Computed values

Calculations on SrSeF$_6$ (space group Fm$\bar{3}$m) with r²SCAN yield a selenium 4p occupation number per atom of 1.6, an occupied Se 4p band center relative to the valence band maximum of -6.36 eV, a fluorine 2p occupation number per atom of 5.5 and an occupied F 2p band center relative to the valence band maximum of -3.23 eV.

Calculations on Sc3P2Se (space group P63/mmc) with r²SCAN yield a scandium 3d occupation number per atom of 1.8, an occupied Sc 3d band center relative to the Fermi level of -3.19 eV, a phosphorus 3p occupation number per atom of 4.1, an occupied P 3p band center relative to the Fermi level of -3.32 eV, a selenium 4p occupation number per atom of 4.8 and an occupied Se 4p band center relative to the Fermi level of -4.39 eV.